Compound & Space group & Theory & Density [g/cm³] & Mean nearest-neighbour distance [angstrom] & Lattice parameter a [angstrom] \\
\hline
LiZrIrSn & P-43m & r2SCAN meta-GGA & 9.848 & 2.742 & 6.510 \\